Simulation summary

Crystal; System; Method; Remark; Result
clean InP(110); "reaction AsH3(g) → AsH2* + H* (dissociative adsorption; AsH2 goes to the In atom and H to the P atom) at two bonded surface atoms (bare In and bare P), 1.47 nm² cell"; r²SCAN+rVV10; -; "zero-point energy correction to the activation barrier from the adsorbed state -0.10 eV; change in zero-point energy from the separated reactants to the transition state -0.05 eV; ZPE correction to E_ads (before reaction) 0.05 eV; zero-point correction to the reaction energy (from the separated reactants to the product) 0.04 eV"
substrate-free SnO2 film (tetragonal rutile, P42/mnm) with (101) orientation and 6 layers of cations; 1 HF adsorbed on each surface per 27 Å² cell; r²SCAN+rVV10; not checked against measurements; "cation interlayer distance d_1,2, counted from the surface and averaged over the two sides of the slab 2.631 angstrom; cation interlayer distance d_2,3, counted from the surface and averaged over the two sides of the slab 2.660 angstrom; cation interlayer distance d_3,4, counted from the surface and averaged over the two sides of the slab 2.649 angstrom"